Simulation summary

[r²SCAN ΔSCF on r²SCAN+rVV10 geometries] amorphous HfO₂ with 6.7 F atoms/nm², surface Hf atom (bonded to 5 O and F, and to Cl of the adsorbate; 3.4 Å below the adsorbate-free surface's top heavy atom) beside reacted Si2Cl6 (split into Cl5FSi2 (with F from the slab, on Hf) and Cl (on Hf)), coverage 0.84 × 10¹⁴ cm⁻² (remark: its lab check passed, but had no case like this; one small patch, and a learned potential made the glass; the surface is metastable, as it has a lower form; its calibration, in a metal, may not carry over; other products may be lower; less sure for a transition metal in a compound): Hf 4f7/2 BE (vs. E_vac of the adsorbate-free surface, one-point calibration to experiment) = 22.58 eV